{"compound": "cubic diamond (carbon)", "system": "aluminum–boron complex (Al(C)–B(C)), charge 0, C3v symmetry", "method": "PBEsol at r2SCAN's lattice", "⟨d(B–C)⟩ over 3 C neighbors of the defect B [Å]": 1.523}
{"compound": "4H-silicon carbide", "space_group": "P6₃mc", "system": "boron–fluorine complex (B(Si)–F(C)), 4H polytype, charge +2, Cs symmetry", "method": "r2SCAN", "⟨d(B–C)⟩ over 3 C neighbors of the defect B [Å]": 1.634, "⟨d(F–Si)⟩ over 2 Si neighbors of the defect F [Å]": 1.937, "net μ_spin [μB]": 0}